When the vacancy-fluorine pair (VMg–FO) in MgO (charge 0, spin 1/2, about C4v symmetry, nucleus: F with 5 Mg at 2.07 to 2.18 Å, part of the defect, 4.31 Å from the atom with the most spin) is calculated with hybrid DFT (HSE06) (remark: HSE06, which gave the structure, may spread the hole too far; in a test radical the isotropic part was over 25% off the all-electron value), the principal ¹⁹F hyperfine value (smallest in size) is -0.26 MHz, the principal ¹⁹F hyperfine value (middle in size) is -0.26 MHz, the principal ¹⁹F hyperfine value (largest in size) is 2.29 MHz and the core-polarization part of the isotropic ¹⁹F hyperfine coupling is 0.02 MHz.